- PtVSe2Te2 (No. 8), 120-degree spiral spin configuration: LDA largest spin moment on one atom 0.444 μB
- Mo2Zr3HfSi4 (No. 38), (001)-plane biaxial strain: -2%: PBEsol+DMFT largest lasting moment of a d shell in the paramagnet 0.072 μB, largest instantaneous moment of a d shell 1.733 μB, mass enhancement of the quasiparticles 1.058
- CuSr2Ge (No. 160): MACE-MPA-0 (machine-learned potential) bulk modulus 24 GPa
- Ge3SbO4F3 (P1): PBEsol volume 16.6 Å³/atom